Calculated properties

DFT (LDA) run on NaCl-type MgO–BeO superlattice with (001) orientation, repeating sequence of 3 then 1 cation planes, unstressed cell (remark: not checked against measurements) finished: energy relative to 0.75 rock-salt MgO + 0.25 wurtzite BeO = 299.6 meV per formula unit